Simulation summary

Formula  Space group  Case  Method  Remark  Result
CuInSn  P4/nmm  (100) surface, 6.7 Å film  N12  -  work function φ 3.9 eV
BaMg6Zn4  #187  -  r²SCAN  -  mean density of states in a window of roughly ±0.4 eV centred on E_F 0.385 states/eV per atom
Y3Zr3TaN8  R-3m  neutral Y-on-Zr antisite, 30-atom cell  optB88-vdW  -  mean density of states in a window of roughly ±0.4 eV centred on E_F 0.139 states/eV per atom
NbNiSn  F-43m  (110) surface, 10.5 Å film  r²SCAN+rVV10  -  mean density of states in a window of roughly ±0.2 eV centred on E_F 0.436 states/eV per atom
SrRuFeO6 (11-20)  #149  t_film = 7.6 Å  r²SCAN  -  magnetic moment per atom 0.4 μ_B/atom
BiSb3Se4Te2  #8  -  HSE03  -  theoretical lowest direct bandgap 0.913 eV
TiAg2Cu3Al4 (010)  #8  t_film = 4.1 Å  GGA-PBEsol  -  mean density of states in a window of roughly ±0.2 eV centred on E_F 0.607 states/eV per atom
CsAuH3  I4/mmm  -  r²SCAN  doubtful  electron band mass 0.41 m₀